First-principles data

compound	symmetry	case	functional	E_vac − E_F [eV]
(1 1 0) Ca2 Ge2 Sn1 surface	P4/mbm	-	r2SCAN	3.60
(0 0 1) Rh1 Zr3 surface	I-42m	-	r2SCAN	3.22
SmNi4As2	P42/mnm	(211) surface, no spin	r2SCAN	4.09
Ag2MoCl6	R-3	(10-17) surface	r²SCAN+rVV10	6.42